Computed values

compound & space group & system & method & remark & result \\
\hline
atomic S adsorbed on bare W(110) & - & coverage 0.88 per nm² & r2SCAN+rVV10 & this method missed its lab check & adsorption energy, negative when adsorption is favourable -6.59 eV \\
surface reaction CH₃CH₂CH₂CH₂_ads → CH₃CH₂CHCH₂_ads + H_ads on single-crystal Ir(211) & - & - & r2SCAN+rVV10//rev-vdW-DF2 & the same calculation in rev-vdW-DF2 missed its lab check & forward activation barrier from the adsorbed reactant 0.09 eV \\
the gas-phase ion-pair formation e⁻ + AlMe(NCO) → Al(NCO)⁺ + CH3⁻ + e⁻ & - & - & CCSD(T)//ωB97X-D3(BJ) & not checked against measurements & thermodynamic threshold energy at 0 K 10.56 eV \\
amorphous phase of TiO₂ & - & one Ar atom, at the migration bottleneck of one glass model, centred 1.16 Å from the nearest atom before gas insertion, tightest contact 2.50 Å from guest Ar to host Ti & r2SCAN on r2SCAN+rVV10 geometries & not checked against measurements; a learned potential made the glass; bonds of the glass change; the gas only turns or shifts at the saddle; the barrier is only a lower bound for its path; a lower path may be missing & E_TS − E_gas for permeation (TS: highest point of the easiest path through the glass, gas: free-gas reference state) 4.64 eV; overall diffusion barrier along the optimal minimum-energy path (MEP) through the glass, referenced to the lowest-energy site 3.47 eV \\
reaction Ti(CH3CH(CH3)O)2* → Ti(CH3CH(CH3)O)* + CH3CH(CH3)O* on Si-terminated C49-TiSi2(021) (axes a < c < b) & - & - & harmonic transition-state theory on r2SCAN+rVV10//rev-vdW-DF2 & the same calculation in rev-vdW-DF2 missed its lab check on barriers; the surface itself rearranges & lg(k_fwd/s⁻¹) at 200 °C 9.1; lg(k_fwd/s⁻¹) at 300 °C 9.9; lg(k_fwd/s⁻¹) at 400 °C 10.4 \\
α-cristobalite SiO2(101) with 4.9 single silanols per nm² & - & etch step (*O)2TiF2 + HF(g) → (*O)TiF3 + *OH (HF breaking the Ti-O back bond; once the site has reacted with 1 HF; Ti in place of the reacting Si atom; the site also has a dative bond to *OH), 1.63 nm² cell & RPBE//r2SCAN+rVV10 & not checked against measurements; other bonds change too & ΔE_rxn (separated reactants → product, best site found) -0.23 eV \\
Ru(0001) surface with a 1/4 ML p(2×2) oxygen adlayer in hcp hollow sites & - & C atom (bonded to H and 2 C; one of 3 alike) of intact adsorbed MgCp2, adsorbate coverage of 0.99 per nm² & PBEsol ΔSCF on r2SCAN+rVV10 geometries & its lab check passed, but had no case like this; partly dissociated, with a bond stretched by over 18% & Fermi-referenced C 1s XPS binding energy calibrated to a single measured peak 283.76 eV \\
perovskite SrTiO₃ with 4 Sr replaced by Ca in a supercell of 8 formula units & - & one quasi-random cell, (110) film at -2% biaxial strain, space group Pm & LDA & not checked against measurements; for one orientation of the dopants & ½(σ_11 + σ_22) in the film plane (positive when tensile) -7.4 GPa \\
As2Se3 & C2/m & N on Se's site, on the 4i site with 3 As neighbours at a mean 2.59 Å & HSE & this charge state isn't settled & nearest-neighbour distance d_NN of N (neighbour: Se), charge +2 1.77 Å; displacement of N from the lattice site in charge state +2 3.22 Å; nearest-neighbour distance d_NN of N (neighbour: As), charge -1 1.91 Å; displacement of N from the lattice site in charge state -1 0.82 Å \\
heavily doped InAs (F-43m) with 3.12% substitution of In by Cd ([Cd] = 5.6×10²⁰ cm⁻³) & - & without spin-orbit coupling, r2SCAN+rVV10 cell size and shape kept as before doping, periodically spaced neutral dopants & r²SCAN & not checked against measurements & Fermi level depth below the valence band maximum (undoped host, rigid-band approximation, same hole concentration) 0.182 eV; DOS(E_F) of the pristine host under equivalent rigid-band hole doping 4.7e+21 per eV per cm³ \\
N_O in amorphous In-Ga-Zn-O (In:Ga:Zn = 5:1:6) & - & original O-site coordination: Ga, Zn and In at 1.82, 1.85 and 2.06 Å, respectively & HSE & a learned potential made the glass; not checked against measurements, and a related check on crystals missed; the RPA puts such levels lower in energy; one site in one model & transition level ε(1+/1-) measured down from the CBM 0.45 eV \\
V_O defect in the interface region of a-Al₂O₃ on a-InGa₃Zn₂O₈ & - & 4.0 Å from interface 1 in a-InGa₃Zn₂O₈, coordinated by 2 Ga and 1 In & HSE & one site in one model; a metastable level; the glass itself may hold the carrier; a nearby site is lower; a lower state of another sort isn't counted; not converged with the cell's size; a lower structure may be missing; this method missed its lab check; includes rebonding & E − E_V of amorphous InGa₃Zn₂O₈ for the vertical +1 → +2 transition 1.12 eV; lattice relaxation energy following the vertical +1 → +2 transition 1.62 eV; ΔQ (+2/+1) 13.4 amu^½ Å \\